{"formula": "orthorhombic In4Ni2YSr", "sg": "Amm2, no. 38", "xc": "r2SCAN", "N_4d(EF) of Sr in states/(eV·Sr atom)": 0.42, "N_4d(EF) of Y in states/(eV·Y atom)": 0.79, "N_3d(EF) of Ni in states/(eV·Ni atom)": 0.38, "N_5s(EF) of In in states/(eV·In atom)": 0.051, "N_5p(EF) of In in states/(eV·In atom)": 0.39}
{"formula": "tetragonal AgMgY2", "sg": "P4/mmm, no. 123", "xc": "r2SCAN", "bulk modulus K [GPa]": 56}
{"formula": "Sr2ZnInO5", "sg": "Cmc21", "xc": "r2SCAN", "Pugh's ductility index (B/G)": 2.11, "longitudinal acoustic velocity [km s⁻¹]": 5.68, "speed of sound (transverse waves) [km s⁻¹]": 3.06, "mean acoustic wave velocity [km s⁻¹]": 3.42, "Debye temp. [K]": 426, "κph,min [W/(m K)]": 1.2}
{"formula": "fluoro-tremolite Mg5Ca2Si8O22F2", "xc": "r2SCAN", "elastic tensor component C46 [GPa]": 2.3}
{"formula": "monoclinic In5Au2Sr4", "sg": "P2/m, no. 10", "xc": "r2SCAN", "worst-axis resistivity scaling figure of merit ρ0 × λ [×10⁻¹⁶ Ω m²]": 29.5}
{"formula": "triclinic C6H8O4Zn", "sg": "P-1, no. 2", "xc": "r2SCAN+rVV10", "effective mass of electrons in the layer plane [mₑ]": 4.7, "electron density-of-states effective mass [mₑ]": 4.8, "CB effective density of states at 300 K [cm⁻³]": 2.6e+20, "energy of the next conduction band above the lowest one [eV]": 0.05, "effective hole mass [mₑ]": 5.8, "mh* (∥ layers) [mₑ]": 4.7}
{"formula": "tetragonal Sc3Si2", "sg": "P4/mbm, no. 127", "xc": "r2SCAN", "ε″ (interband, 0.5 eV)": 25, "ε″ (interband, 0.75 eV)": 28, "ε″ (interband, 1 eV)": 30, "ε″ (interband, 1.25 eV)": 22, "ε″ (interband, 1.5 eV)": 14, "ε″ (interband, 2 eV)": 18}
{"formula": "monoclinic Ag2Y5", "sg": "C2/c, no. 15", "xc": "r2SCAN", "elastic tensor component C44 [GPa]": 21.8, "elastic tensor component C55 [GPa]": 24.1, "elastic tensor component C66 [GPa]": 17.7, "elastic tensor component C15 [GPa]": 9.6, "elastic tensor component C25 [GPa]": -1.4, "elastic tensor component C35 [GPa]": 7.1}
{"formula": "triclinic PuCu2AgCl8", "sg": "P-1, no. 2", "xc": "r2SCAN+U+rVV10", "nearest-neighbour Cu–Cl distance [angstrom]": 2.25, "nearest-neighbour Pu–Cl distance [angstrom]": 2.58, "nearest-neighbour Ag–Cl distance [angstrom]": 2.61}
{"formula": "monoclinic CrTl3Rb3Cl8", "sg": "C2/m, no. 12", "xc": "r2SCAN+U+rVV10", "ΔE_hull [meV per atom]": 65, "crystal density [g cm⁻³]": 3.91, "formation energy with SOC [eV atom⁻¹]": -1.549}
{"formula": "tetragonal La5PS4", "sg": "I4/mmm, no. 139", "xc": "r2SCAN+rVV10", "G [GPa]": 45.4, "modulus of elasticity in tension [GPa]": 116, "Poisson's ratio (μ)": 0.27, "crystal density [g cm⁻³]": 5.51, "bulk modulus (K) [GPa]": 85.6, "Ranganathan–Ostoja-Starzewski anisotropy index": 1.9}
{"formula": "orthorhombic Bi4O4Se3", "sg": "Amm2, no. 38", "xc": "HSE06", "computed bandgap energy [eV]": 1.23}
{"formula": "La3Ge2Si4", "sg": "C2/m", "xc": "r2SCAN", "ε″ (interband, 3 eV)": 10, "ε″ (interband, 5 eV)": 7.4}
{"formula": "CaNi2Al5", "sg": "Immm", "xc": "r2SCAN", "nearest-neighbour Ni–Al distance [angstrom]": 2.27, "nearest-neighbour Ca–Ni distance [angstrom]": 3.19}
{"formula": "orthorhombic Ga2Sr3Ge3", "sg": "Cmcm, no. 63", "xc": "r2SCAN", "ε″ (interband, 0.5 eV)": 30, "ε″ (interband, 0.75 eV)": 21, "ε″ (interband, 1 eV)": 17, "ε″ (interband, 1.25 eV)": 16, "ε″ (interband, 1.5 eV)": 16, "ε″ (interband, 2 eV)": 17}
{"formula": "rhombohedral PdTl3Na3O8", "sg": "R-3m, no. 166", "xc": "r2SCAN", "hole effective mass in the ab plane [mₑ]": 1.4}
{"formula": "orthorhombic CdAgK2Br5", "sg": "Cmc2_1, no. 36", "xc": "r2SCAN+rVV10", "nearest-neighbour Ag–Br distance [angstrom]": 2.64, "nearest-neighbour Cd–Br distance [angstrom]": 2.66, "nearest-neighbour K–Br distance [angstrom]": 3.20}
{"formula": "triclinic MnKRbS3", "sg": "P-1, no. 2", "xc": "r2SCAN+rVV10", "ΔE_hull [meV per atom]": 75, "cohesive energy [eV atom⁻¹]": 3.51, "crystal density [g cm⁻³]": 2.77}
{"formula": "orthorhombic Pd2BaGe", "sg": "Pmmn, no. 59", "xc": "r2SCAN", "mean atoms-in-molecules (AIM) charge on Ba [e]": 1.29, "mean atoms-in-molecules (AIM) charge on Pd [e]": -0.60, "mean atoms-in-molecules (AIM) charge on Ge [e]": -0.09}
{"formula": "monoclinic WBaF5", "sg": "C2/c, no. 15", "xc": "r2SCAN+U", "modulus of the W atomic spin moment with SO coupling [Bohr magnetons]": 1.44}
{"formula": "Li4PtRuO6", "sg": "C2", "xc": "r2SCAN shifted to the HSE06 gap", "refractive index at 589 nm normal to the ab plane": 2.24, "refractive index at 589 nm for light polarized along a": 2.41, "refractive index nb at 589 nm": 2.88}
{"formula": "hexagonal GaTa2B", "sg": "P6_3/mmc, no. 194", "xc": "r2SCAN", "electronic density of states at the Fermi level N(EF) [per eV per atom]": 0.21}
{"formula": "monoclinic WPu3Na4N8", "sg": "C2/m, no. 12", "xc": "r2SCAN", "magnetization M [μ_B/atom]": 0.62}
{"formula": "tetragonal AlPtZr4", "sg": "I422, no. 97", "xc": "r2SCAN", "mean atoms-in-molecules (AIM) charge on Zr [e]": 0.79, "mean atoms-in-molecules (AIM) charge on Pt [e]": -2.63, "mean atoms-in-molecules (AIM) charge on Al [e]": -0.54}